DFT results

V5CuO12 (space group C2) by r²SCAN+U => m* of holes at 3° from the a-axis 15 m0, hole effective mass along b 19 m0, hole effective mass at 3° from the c* axis 40 m0
AlRbP2S7 (space group C2) by r²SCAN+rVV10 => ΔE_f -0.77 eV/atom
Mn2Ca2O5 (space group Pbam) by r²SCAN+U => Mn 3d electron count per atom (filled states) 5.0, centroid of the occupied Mn 3d PDOS (E_VBM = 0) -3.37 eV, O 2p electron count per atom (filled states) 5.2, centroid of the occupied O 2p PDOS (E_VBM = 0) -2.66 eV
La4NiGa (space group C2/c) by DFT-r2SCAN => DOS at the Fermi level 0.83 per eV per atom